{"compound": "rhombohedral Al4PdIr2La", "space_group": "R-3m", "system": "point defect Cd_Al (13-fold site), substitution level 1/16", "method": "r2SCAN+rVV10+SOC", "DOS near E_F (about ±0.4 eV) [states/eV per atom]": 0.380}
{"compound": "monoclinic ordered Sn0.4Ge0.6Se0.8Te0.2", "space_group": "Cm", "system": "(010) surface plane, thickness t = 6.1 Å", "method": "HSE06", "ionization energy [eV]": 5.05}
{"compound": "tetragonal Mn4NbP2", "space_group": "P42/mnm", "method": "PET-OMat-S (machine-learned potential)", "cell volume per atom [Å3/atom]": 12.0}
{"compound": "trigonal Zn2Cd4S3Te3", "space_group": "P3m1", "system": "point defect Ga_Cd (site 2 of 4), substitution level 1/12", "method": "r²SCAN", "remark": "doubtful: the moment doesn't fit the electron count, so bands are partly filled on this k-mesh", "calculated HOMO-LUMO energy gap ΔE_HL [eV]": 0.000}